Simulation summary

amorphous Ta2O5 with 4.7 OH per nm², carrying the product of O-H* + MoO2Br2 → O-MoO2Br* + HBr, reaction MoO2Br* + H2 → MoHOBr(OH)*, 1.27 nm² cell by optB88-vdW//r2SCAN+rVV10 (remark: not checked against measurements; one patch of a glass that a learned potential made; the precursor's own reaction is doubtful; the reference surface relaxed to a lower form; the slab has a lower form) => activation energy E_a referenced to the adsorbed state 1.71 eV, TS energy relative to separated reactants 1.57 eV, ΔE_r for forming the adsorbed products from the non-interacting reactants 0.65 eV
bare TiN(100), reaction ZnEt2 → ZnEt* + Et* (ZnEt2 = diethylzinc) at a full inhibitor layer of aniline (bound by aniline → C6H6N* + ½ H2; 4.5 per nm²), less one molecule per cell,, 1.78 nm² cell, gas at 10 Pa by transition-state theory on r2SCAN+rVV10 (remark: not checked against measurements; its electronic state is in doubt; the product can fall back, so it assumes a further step that takes 1 s; with estimated vibrations) => log10 of the net turnover frequency in s⁻¹ at 150 °C, neglecting competing reactions -2.8, log10 of the net turnover frequency in s⁻¹ at 250 °C, neglecting competing reactions -4.9, log10 of the net turnover frequency in s⁻¹ at 350 °C, neglecting competing reactions -6.2
OH-terminated monoclinic HfO2(-111) (2.3 terminal and 2.3 bridging OH nm⁻²), tricarbonyl(trimethylenemethane)ruthenium adsorbed, 1.31 nm² periodic slab model by transition-state theory on ωB97M-V//r2SCAN+rVV10 (remark: not checked against measurements) => Arrhenius activation energy for molecular desorption (250 °C) 0.84 eV, log10[k_des,mol (s⁻¹)] at 150 °C 7.8, log10[k_des,mol (s⁻¹)] at 250 °C 9.7, log10[k_des,mol (s⁻¹)] at 350 °C 11.0, log10[k_des,mol (s⁻¹)] at 450 °C 11.9
Ru(10-10) (clean surface), reaction MoCl5 → MoCl4* + Cl* at a full inhibitor layer of aniline (bound by aniline → C6H6N* + ½ H2; 3.3 per nm²), cell footprint 0.92 nm², gas pressure set to 10 Pa by transition-state theory on optB88-vdW//r2SCAN+rVV10 (remark: not checked against measurements; each molecule is taken to wait as the bound ion; its electronic state is in doubt; r2SCAN+rVV10's magnetism here may be an artefact; the adsorbed precursor is ionized, so this holds only at about one per cell; the inhibitors move aside, over an unknown barrier; with estimated vibrations) => log10 of the first-order rate constant for reaction of the adsorbed species, in s⁻¹, at 400 °C 3.5
SiOCH, modeled as methylated amorphous SiO2 with 2.8 Si-CH3 and 1.4 OH per nm², Co(CO)3(NO) adsorbed on a full inhibitor layer of (dimethylamino)trimethylsilane (bound by SiMe3(NMe2) + H* → SiC3H9* + C2H7N; 0.7 per nm²), 1.45 nm² periodic slab model by ωB97M-V//r2SCAN+rVV10 (remark: not checked against measurements; its electronic state is in doubt; one patch of a glass that a learned potential made; the slab may have a lower form) => energy of molecular adsorption, with negative values meaning bound -0.58 eV
hydroxylated monoclinic ZrO2(-111), with 4.5 bridging OH per nm², carrying the product of O-H* + Mo(NMe2)4 → O-Mo(NMe2)3* + HNMe2, reaction Mo(NMe2)3* + H2 → MoH(NMe2)2* + HNMe2 (with further changes of bonds), 1.33 nm² periodic slab model by optB88-vdW//r2SCAN+rVV10 (remark: not checked against measurements; a structure isn't fully relaxed; the precursor's own reaction is doubtful) => ΔE_r for forming the adsorbed products from the non-interacting reactants 0.25 eV
clean (110)-oriented NiAl surface, reaction Hf(NMe2)4 → Hf(NMe2)3* + NMe2* (Hf(NMe2)4 = tetrakis(dimethylamido)hafnium) at a full inhibitor layer of butanethiol (bound by BuSH → C4H9S* + ½ H2; 6.5 per nm²), 0.92 nm² periodic slab model by rev-vdW-DF2//r2SCAN+rVV10 (remark: not checked against measurements; a product has no bond to the surface, and might desorb; a surface atom is drawn up, over an unknown barrier; includes a rearrangement of the surface) => ΔE_r for forming the adsorbed products from the non-interacting reactants 1.16 eV
bare W(110), MoO2Br2 adsorbed on a full inhibitor layer of butanethiol (bound by BuSH → C4H9S* + ½ H2; 6.1 per nm²), less one molecule per cell,, 1.48 nm² cell by transition-state theory on optB88-vdW//r2SCAN+rVV10 (remark: not checked against measurements; it binds more strongly between the inhibitors; the adsorbed precursor is ionized, so this holds only at about one per cell; the reference layer relaxed to a lower form; with estimated vibrations) => Arrhenius activation energy for molecular desorption (400 °C) 0.98 eV, log10[k_des,mol (s⁻¹)] at 250 °C 7.5, log10[k_des,mol (s⁻¹)] at 400 °C 9.6, log10[k_des,mol (s⁻¹)] at 550 °C 11.0
amorphous Si3N4 with 4.3 NH2 and 4.3 NH per nm², reaction N-H* + SiHCl3 → N-SiHCl2* + HCl, 1.16 nm² cell, gas at 10 Pa by transition-state theory on rev-vdW-DF2//r2SCAN+rVV10 (remark: this method missed its lab check on sticking probabilities; a lower path may exist; an adduct forms first, over the path's highest saddle; its edge-sharing tetrahedra may be unusually reactive; one patch of a glass that a learned potential made; the slab has a lower form) => decadic logarithm of the reaction probability per incident molecule at 250 °C -4.3
adsorbate-free Cu(111) against model SiOCH (methylated a-SiO2, 2.8 Si-bound CH3 and 1.4 OH per square nanometre), initial uptake of (1,3-cyclohexadiene)(methylcyclopentadienyl)iridium with no inhibitor, at 10 Pa precursor by transition-state theory on r2SCAN+rVV10 (no better than guessing on published processes) (remark: this method missed its lab check on sticking probabilities; first steps on ideal surfaces, not a film's selectivity; one patch of a glass that a learned potential made; the slab may have a lower form; this approach missed its lab check on selectivity) => log10 of the ratio of the uptake rate on Cu(111) to that on SiOCH at 150 °C 10.3, log10 of the ratio of the uptake rate on Cu(111) to that on SiOCH at 250 °C 8.8, log10 of the ratio of the uptake rate on Cu(111) to that on SiOCH at 350 °C 6.6
clean (100)-oriented TiC surface, bis(ethylcyclopentadienyl)ruthenium adsorbed on a full inhibitor layer of butanethiol (bound by BuSH → C4H9S* + H*; 2.5 per nm²), cell footprint 1.21 nm², gas pressure set to 10 Pa by transition-state theory on r2SCAN+rVV10 (remark: not checked against measurements; with estimated vibrations) => log10(equilibrium coverage) of the molecularly adsorbed species at 250 °C, as a fraction of sites and with reactions neglected -5.3
Mo(110), with half a layer of O in threefold hollows (2×1), reaction Ru(EtCp)2 → C14H17Ru* + H* (by C-H scission, on the surface's metal atoms; Ru(EtCp)2 = bis(ethylcyclopentadienyl)ruthenium) at a full inhibitor layer of butanethiol (bound by BuSH → C4H9S* + ½ H2; 5.0 per nm²), 1.82 nm² cell by rev-vdW-DF2//r2SCAN+rVV10 (remark: not checked against measurements; a structure isn't fully relaxed; from a constrained structure, not a true saddle) => TS energy relative to separated reactants 3.50 eV, activation energy E_a referenced to the adsorbed state 4.21 eV, inhibitor-induced shift in transition-state energy (inhibited minus uninhibited surface, each at its best site) 3.73 eV
a-Si2N2O with mixed termination (1.7 NH2 + 3.4 OH + 3.4 NH per nm²), reaction O-H* + Hf(MeCp)2Me(OMe) → O-Hf(MeCp)2(OMe)* + CH4 (Hf(MeCp)2Me(OMe) = methoxo(methyl)bis(methylcyclopentadienyl)hafnium), cell footprint 1.18 nm², gas pressure set to 10 Pa by transition-state theory on r2SCAN+rVV10 (remark: this method missed its lab check on sticking probabilities; its edge-sharing tetrahedra may be unusually reactive; one patch of a glass that a learned potential made; the slab has a lower form; with estimated vibrations) => log10(ν / s⁻¹) of the reaction out of the adsorbed state at 250 °C 10.5, log10 of the first-order rate constant for reaction of the adsorbed species, in s⁻¹, at 250 °C 2.8
amorphous WO3 surface bearing 4.1 OH groups per square nanometer, a model of the native oxide on W metal, tetrakis(dimethylamido)hafnium adsorbed on a full inhibitor layer of 3-hexyne (bound by hexyne + H* → C6H11*; 2.7 per nm²), less one molecule per cell,, cell footprint 1.46 nm², gas pressure set to 10 Pa by transition-state theory on rev-vdW-DF2//r2SCAN+rVV10 (remark: not checked against measurements; one patch of a glass that a learned potential made; with estimated vibrations) => log10(equilibrium coverage) of the molecularly adsorbed species at 250 °C, as a fraction of sites and with reactions neglected -8.0
native-oxide model for ruthenium consisting of a disordered RuO2 layer on Ru(0001) with 3.8 OH per square nanometre, HfCl4 adsorbed on a full inhibitor layer of pyridine (bound by pyridine → pyridine*; 1.9 per nm²), less one molecule per cell,, 1.57 nm² periodic slab model by r2SCAN+rVV10 (remark: not checked against measurements; a better pose may have been missed; one patch of a glass that a learned potential made) => energy of molecular adsorption, with negative values meaning bound -2.73 eV
Si(100) (2×1) reconstructed surface with every dimer atom capped by one Cl, MoCl5 adsorbed, 1.18 nm² periodic slab model by r2SCAN+rVV10 => min. d(Cl···Cl) between adsorbate and surface 3.60 Å
cobalt (0001) with 100% of its fcc hollows filled by adsorbed H, MoF6 adsorbed, 0.84 nm² periodic slab model by r2SCAN+rVV10 (remark: not checked against measurements; crowded by its periodic images; the adsorbed molecule is an ion) => energy of molecular adsorption, with negative values meaning bound -0.63 eV
CoSi2(111) (bare, Si-Co-Si termination), reaction HfCl4 → HfCl3* + Cl* at a full inhibitor layer of butanethiol (bound by BuSH → C4H9S* + H*; 3.6 per nm²), 1.10 nm² periodic slab model by optB88-vdW//r2SCAN+rVV10 (remark: not checked against measurements) => ΔE_r for forming the adsorbed products from the non-interacting reactants -0.07 eV
Cu(111) (clean surface), reaction [C4H9S]* + SiH(NMe2)3 → NMe2* + [C4H9S]SiH(NMe2)2 (SiH(NMe2)3 = tris(dimethylamino)silane) at a full inhibitor layer of butanethiol (bound by BuSH → C4H9S* + ½ H2; 6.1 per nm²), less one molecule per cell,, cell footprint 1.48 nm², gas pressure set to 10 Pa by transition-state theory on r2SCAN+rVV10 (remark: not checked against measurements; from a constrained structure, not a true saddle; with estimated vibrations) => log10(ν / s⁻¹) of the reaction out of the adsorbed state at 250 °C 12.1, log10 of the first-order rate constant for reaction of the adsorbed species, in s⁻¹, at 250 °C -19.9
bare TiSi2(001) in the C54 phase, reaction C2H3O2* + H2 → AcOH + H* at a full inhibitor layer of acetic acid (bound by AcOH → C2H3O2* + H*; 3.2 per nm²), 1.57 nm² periodic slab model by rev-vdW-DF2//r2SCAN+rVV10 (remark: r2SCAN+rVV10 missed its lab check on layers' densities and losses; other bonds change too; the slab has a lower form) => ΔE_r for forming the adsorbed products from the non-interacting reactants 0.66 eV, reaction energy from the separated reactants to the separated products 1.49 eV, energy cost of desorbing the volatile by-product 0.83 eV
wurtzite CoO(0001) with 5.7 bridging OH per nm² (a model of native cobalt oxide), reaction Ru(EtCp)2 → C14H17Ru* + H* (by C-H scission, and then H2O leaves to the gas; Ru(EtCp)2 = bis(ethylcyclopentadienyl)ruthenium) at a full inhibitor layer of 3-hexyne (bound by hexyne + H* → C6H11*; 2.8 per nm²), 1.40 nm² periodic slab model by rev-vdW-DF2//r2SCAN+rVV10 (remark: not checked against measurements; this method nearly closes the oxide's gap) => ΔE_r for forming the adsorbed products from the non-interacting reactants 1.42 eV, reaction energy from the separated reactants to the separated products 1.85 eV
Pt(111) (clean surface), reaction C4H9S* + H2 → BuSH + H* at a full inhibitor layer of butanethiol (bound by BuSH → C4H9S* + ½ H2; 5.4 per nm²), cell footprint 1.67 nm², gas pressure set to 10 Pa by transition-state theory on rev-vdW-DF2//r2SCAN+rVV10 (remark: r2SCAN+rVV10 missed its lab check on layers' densities and losses; a lower path may exist; the loss may only thin the layer; the reference surface relaxed to a lower form) => log10 of the net turnover frequency in s⁻¹ at 150 °C, neglecting competing reactions -6.0, log10 of the net turnover frequency in s⁻¹ at 250 °C, neglecting competing reactions -4.3, log10 of the net turnover frequency in s⁻¹ at 350 °C, neglecting competing reactions -3.0, log10 of the net turnover frequency in s⁻¹ at 450 °C, neglecting competing reactions -2.1